Computed values

ωB97M-V//ωB97X-D3(BJ) run on gas-phase electron-impact dissociative ionization Ir(CO)(PF3) + e⁻ → PF3⁺ + Ir(CO) + 2e⁻ (remark: not checked against measurements) finished: thermochemical threshold energy at 0 K = 13.23 eV